DFT results

| Compound | Symmetry | Functional | Result |
|---|---|---|---|
| Ba2IrZnN | P4/mmm | HISS | bulk modulus B0 64 GPa |
| ZnSiBi2 | I-42d | DFT-r2SCAN | enthalpy of formation 0.2 eV per atom |
| antiperovskite Li3SeH | - | rSCAN | theoretical minimum vertical band gap 4.624 eV |
| LiNaGa2S4 | I-4 | optB86b-vdW | conduction-band effective mass 0.33 m₀ |
| Pb2ZrHfO6 | R3m | DFT-r2SCAN | enthalpy of formation -2.7 eV per atom |
| ordered Sn0.5Ge0.5O2 | I4_1md | DFT-HSE06 | theoretical band gap 3.1 eV |
| BaGa2H6 | R3m | r²SCAN+D3(BJ) | volume per atom 16 Å^3/atom |
| Cu3InAl2 | P4/mmm | DFT-HSE06 | theoretical band gap 0.0 eV |